We ran r²SCAN+rVV10 on GeBi$_{2}$SeTe$_{3}$ in R3m (+2.4% biaxial strain in the (11-20) plane) and found that its lowest zone-center optical phonon frequency (negative if imaginary) is 24.95 cm^-1.
When rhombohedral KNbO3 in R3m (+4.5% shear strain between [11-20] and [1-100]) is calculated with DFT (PBEsol), the energy relative to the unstrained structure is 5.798 meV/atom and the τ$_{shear}$ is 3.240 GPa.
When Be$_{2}$Si$_{2}$P$_{3}$Bi in C2 is calculated with hybrid DFT (HSE06), the computed energy gap is 0.98 eV.
We ran evGW0@r²SCAN on Cs2Ge2BrCl5 in Cm and found that its computed energy gap is 4.66 eV.
When AlBNP in P3m1 (-1.5% biaxial strain in the (0001) plane) is calculated with DFT-LDA, the computed direct band gap is 1.429 eV.
We ran PET-OMat-S+D3(BJ) (machine-learned potential) on BCl$_{3}$ in P6$_{3}$/m (at 3 GPa) and found that its lowest zone-center optical phonon frequency (negative if imaginary) is 42.83 cm^-1.
We ran AM05 on CoNi$_{3}$Ag$_{2}$ in P2/m and found that its density of states within about 0.2 eV of the Fermi energy is 1.274 states/eV per atom, its spin polarization around the Fermi energy is -73.03 % and its largest local spin magnetic moment μ$_{spin}$ is 1.823 μB.
When HfZrRh2P2 in R3m is calculated with PET-MAD-S 1.6+D3(BJ) (machine-learned potential), the Hill-averaged shear modulus G$_{H}$ is 53.67 GPa, the Hill-averaged Young's modulus is 143.3 GPa, the C11 is 221.3 GPa, the C12 is 110.7 GPa, the C13 is 102.8 GPa and the C33 is 227.2 GPa.